Calculated properties

Ge4MoTaV4Zr2 (#107), keeping the Zr2Ti4TaMoGe4 lattice
functional: PET-OMAD-S (machine-learned potential)
G$_{H}$: 40.39 GPa
Hill Young's modulus E$_{H}$: 110.0 GPa
C11: 281.9 GPa
C12: 37.08 GPa
C13: 73.41 GPa
C33: 258.5 GPa

Ga$_{5}$N$_{2}$PAs$_{2}$ (R3m)
functional: PET-MAD-S 1.6 (machine-learned potential)
G$_{H}$: 52.71 GPa
Hill Young's modulus E$_{H}$: 133.6 GPa
C11: 160.1 GPa
C12: 61.12 GPa
C13: 51.64 GPa
C33: 216.6 GPa

Au$_{6}$PtAg (I4/mmm)
functional: MACE-MPA-0 (machine-learned potential)
G$_{H}$: 26.54 GPa
Hill Young's modulus E$_{H}$: 74.83 GPa
C11: 161.9 GPa
C12: 121.3 GPa
C13: 130.3 GPa
C33: 159.8 GPa

TaAl$_{2}$NaO$_{6}$ (R$\bar{3}$)
functional: MACE-MPA-0 (machine-learned potential)
G$_{H}$: 56.00 GPa
Hill Young's modulus E$_{H}$: 147.5 GPa
C11: 258.5 GPa
C12: 70.17 GPa
C13: 53.66 GPa
C33: 344.6 GPa

Al5C3N (P63mc)
functional: PET-MAD-S 1.6+D3(BJ) (machine-learned potential)
G$_{H}$: 113.9 GPa
Hill Young's modulus E$_{H}$: 276.0 GPa
C11: 317.0 GPa
C12: 113.5 GPa
C13: 49.32 GPa
C33: 375.6 GPa

carbon disulphide (P4$_{2}$/mnm)
functional: r2SCAN+D3(BJ)
G$_{H}$: 2.05 GPa
Hill Young's modulus E$_{H}$: 5.46 GPa
C11: 6.00 GPa
C12: 4.86 GPa
C13: 4.81 GPa

Cd3S2Se (R3m)
functional: PET-OMat-S (machine-learned potential)
G$_{H}$: 16.79 GPa
Hill Young's modulus E$_{H}$: 45.31 GPa
C11: 73.68 GPa
C12: 41.41 GPa
C13: 34.55 GPa
C33: 82.72 GPa

TlFe$_{7}$N$_{2}$ (P4/mmm)
functional: PET-OMat-S (machine-learned potential)
G$_{H}$: 50.44 GPa
Hill Young's modulus E$_{H}$: 135.5 GPa
C11: 228.8 GPa
C12: 99.99 GPa
C13: 96.26 GPa
C33: 253.1 GPa